Simulation summary

Calculations on C2H4N8O2Rb2 in P21/c with r²SCAN+rVV10 yield a principal EFG component Vzz at the Rb site of -1.66 ×10²¹ V/m², an EFG asymmetry (Rb) of 0.44, a Rb quadrupolar coupling constant CQ (absolute value) of 5.35 MHz, a highest-frequency Rb NQR line of 2.76 MHz, a principal EFG component Vzz at the C site of 1.18 ×10²¹ V/m² and an EFG asymmetry (C) of 0.92. Calculations on Zr2MnPd9 in P4/mmm with r2SCAN yield a principal EFG component Vzz at the Zr site of -0.10 ×10²¹ V/m², an EFG asymmetry (Zr) of 0.00, a Zr quadrupolar coupling constant CQ (absolute value) of 0.420 MHz, a highest-frequency Zr NQR line of 0.126 MHz, a principal EFG component Vzz at the Mn site of 0.48 ×10²¹ V/m² and an EFG asymmetry (Mn) of 0.00. Calculations on PuPoO4 in I41/amd with r²SCAN+U yield a principal EFG component Vzz at the Po site of -3.05 ×10²¹ V/m², an EFG asymmetry (Po) of 0.61, a principal EFG component Vzz at the O site of -3.68 ×10²¹ V/m², an EFG asymmetry (O) of 0.99, an O quadrupolar coupling constant CQ (absolute value) of 2.28 MHz and a highest-frequency O NQR line of 0.603 MHz. With r2SCAN, we obtain for ScHfPd2Al4 in Amm2 a principal EFG component Vzz at the Sc site of -1.85 ×10²¹ V/m², an EFG asymmetry (Sc) of 0.82, a Sc quadrupolar coupling constant CQ (absolute value) of 9.82 MHz, a highest-frequency Sc NQR line of 1.95 MHz, a principal EFG component Vzz at the Hf site of -12.9 ×10²¹ V/m² and an EFG asymmetry (Hf) of 0.65. With r²SCAN+rVV10, we obtain for Cs2CaCe2Se6 in C2/m a principal EFG component Vzz at the Cs site of -10.7 ×10²¹ V/m², an EFG asymmetry (Cs) of 0.15, a Cs quadrupolar coupling constant CQ (absolute value) of 0.887 MHz, a highest-frequency Cs NQR line of 0.190 MHz, a principal EFG component Vzz at the Ca site of 0.97 ×10²¹ V/m² and an EFG asymmetry (Ca) of 0.19. With r²SCAN+rVV10, we obtain for Nb3SeBr6Cl in P3m1 a principal EFG component Vzz at the Cl site of -5.74 ×10²¹ V/m², an EFG asymmetry (Cl) of 0.00, a Cl quadrupolar coupling constant CQ (absolute value) of 11.3 MHz and a highest-frequency Cl NQR line of 5.67 MHz. Calculations on Tl2PbMgBr6 in P21/c with r²SCAN+rVV10 yield a principal EFG component Vzz at the Tl site of -4.39 ×10²¹ V/m², an EFG asymmetry (Tl) of 0.30, a principal EFG component Vzz at the Pb site of 3.29 ×10²¹ V/m², an EFG asymmetry (Pb) of 0.96, a principal EFG component Vzz at the Mg site of 0.146 ×10²¹ V/m² and an EFG asymmetry (Mg) of 0.81. Calculations on Zr2NiN in Cmcm with r2SCAN yield a principal EFG component Vzz at the Ni site of -8.93 ×10²¹ V/m², an EFG asymmetry (Ni) of 0.68, a Ni quadrupolar coupling constant CQ (absolute value) of 35.0 MHz, a highest-frequency Ni NQR line of 18.8 MHz, a principal EFG component Vzz at the N site of -2.21 ×10²¹ V/m² and an EFG asymmetry (N) of 0.11. Calculations on Sc6SeS5 in C2/m with r2SCAN yield a principal EFG component Vzz at the Se site of -0.59 ×10²¹ V/m² and an EFG asymmetry (Se) of 0.52. Calculations on Sr3Ag7Ga2 in R-3m with r2SCAN yield a principal EFG component Vzz at the Ga site of -3.72 ×10²¹ V/m², an EFG asymmetry (Ga) of 0.00, a Ga quadrupolar coupling constant CQ (absolute value) of 15.4 MHz and a highest-frequency Ga NQR line of 7.69 MHz. Calculations on BaAg2GeTe4 in I222 with r²SCAN+rVV10 yield a principal EFG component Vzz at the Ge site of 1.45 ×10²¹ V/m², an EFG asymmetry (Ge) of 0.52, a Ge quadrupolar coupling constant CQ (absolute value) of 6.88 MHz, a highest-frequency Ge NQR line of 1.12 MHz, a principal EFG component Vzz at the Te site of 46.2 ×10²¹ V/m² and an EFG asymmetry (Te) of 0.68. With r2SCAN, we obtain for CaBeOsO5 in C2/c a principal EFG component Vzz at the Ca site of 5.96 ×10²¹ V/m², an EFG asymmetry (Ca) of 0.40, a Ca quadrupolar coupling constant CQ (absolute value) of 5.88 MHz, a highest-frequency Ca NQR line of 1.24 MHz, a principal EFG component Vzz at the Be site of 0.17 ×10²¹ V/m² and an EFG asymmetry (Be) of 0.75. With r2SCAN, we obtain for Ag3AuSeS in I213 a principal EFG component Vzz at the Se site of 5.46 ×10²¹ V/m², an EFG asymmetry (Se) of 0.00, a principal EFG component Vzz at the S site of 2.77 ×10²¹ V/m², an EFG asymmetry (S) of 0.00, a S quadrupolar coupling constant CQ (absolute value) of 4.65 MHz and a highest-frequency S NQR line of 2.33 MHz. Calculations on SrRhGeN in P4/nmm with r2SCAN yield a principal EFG component Vzz at the Sr site of -0.86 ×10²¹ V/m², an EFG asymmetry (Sr) of 0.00, a Sr quadrupolar coupling constant CQ (absolute value) of 6.36 MHz, a highest-frequency Sr NQR line of 1.06 MHz, a principal EFG component Vzz at the Rh site of 8.50 ×10²¹ V/m² and an EFG asymmetry (Rh) of 0.00. Calculations on LiLa2FeO6 in R-3 with r²SCAN+U yield a principal EFG component Vzz at the Li site of 0.029 ×10²¹ V/m², an EFG asymmetry (Li) of 0.01, a Li quadrupolar coupling constant CQ (absolute value) of 0.028 MHz, a highest-frequency Li NQR line of 0.014 MHz, a principal EFG component Vzz at the La site of 4.33 ×10²¹ V/m² and an EFG asymmetry (La) of 0.01. With r2SCAN, we obtain for Ag8ZnGa6 in R-3 a principal EFG component Vzz at the Zn site of -5.78 ×10²¹ V/m², an EFG asymmetry (Zn) of 0.00, a Zn quadrupolar coupling constant CQ (absolute value) of 17.1 MHz, a highest-frequency Zn NQR line of 5.12 MHz, a principal EFG component Vzz at the Ga site of -6.31 ×10²¹ V/m² and an EFG asymmetry (Ga) of 0.61. Calculations on Ca2LaGaO in P4/mmm with r2SCAN yield a principal EFG component Vzz at the O site of -1.01 ×10²¹ V/m², an EFG asymmetry (O) of 0.00, an O quadrupolar coupling constant CQ (absolute value) of 0.624 MHz and a highest-frequency O NQR line of 0.187 MHz. With r2SCAN, we obtain for MgMnS2 in R3m a principal EFG component Vzz at the Mg site of 0.159 ×10²¹ V/m², an EFG asymmetry (Mg) of 0.16, a Mg quadrupolar coupling constant CQ (absolute value) of 0.766 MHz, a highest-frequency Mg NQR line of 0.229 MHz, a principal EFG component Vzz at the Mn site of -0.42 ×10²¹ V/m² and an EFG asymmetry (Mn) of 0.77. Calculations on SnPO3F in P21/c with r²SCAN+rVV10 yield a principal EFG component Vzz at the Sn site of -24.0 ×10²¹ V/m², an EFG asymmetry (Sn) of 0.21, a principal EFG component Vzz at the P site of 6.58 ×10²¹ V/m², an EFG asymmetry (P) of 0.06, a principal EFG component Vzz at the F site of 16.7 ×10²¹ V/m² and an EFG asymmetry (F) of 0.01. With r2SCAN, we obtain for Ag6Zn2Ga in C2/c a principal EFG component Vzz at the Zn site of 0.88 ×10²¹ V/m², an EFG asymmetry (Zn) of 0.28, a Zn quadrupolar coupling constant CQ (absolute value) of 2.59 MHz, a highest-frequency Zn NQR line of 0.765 MHz, a principal EFG component Vzz at the Ga site of -1.39 ×10²¹ V/m² and an EFG asymmetry (Ga) of 0.51. With r2SCAN, we obtain for Ni8GaAs2 in C2/m a principal EFG component Vzz at the Ga site of -4.09 ×10²¹ V/m², an EFG asymmetry (Ga) of 0.09, a Ga quadrupolar coupling constant CQ (absolute value) of 16.9 MHz, a highest-frequency Ga NQR line of 8.47 MHz, a principal EFG component Vzz at the As site of -4.93 ×10²¹ V/m² and an EFG asymmetry (As) of 0.66. With r2SCAN, we obtain for BaC8 in P6/mmm a principal EFG component Vzz at the Ba site of -23.5 ×10²¹ V/m², an EFG asymmetry (Ba) of 0.00, a Ba quadrupolar coupling constant CQ (absolute value) of 134 MHz and a highest-frequency Ba NQR line of 67.1 MHz. With r2SCAN, we obtain for La2CoPd in Amm2 a principal EFG component Vzz at the Pd site of -8.30 ×10²¹ V/m², an EFG asymmetry (Pd) of 0.23, a Pd quadrupolar coupling constant CQ (absolute value) of 132 MHz, a highest-frequency Pd NQR line of 39.3 MHz, a principal EFG component Vzz at the Co site of 4.42 ×10²¹ V/m² and an EFG asymmetry (Co) of 0.20. With r²SCAN+rVV10, we obtain for Na3PaSn2Se6 in C2/m a principal EFG component Vzz at the Pa site of 10.9 ×10²¹ V/m², an EFG asymmetry (Pa) of 0.16, a principal EFG component Vzz at the Sn site of -0.75 ×10²¹ V/m² and an EFG asymmetry (Sn) of 0.42.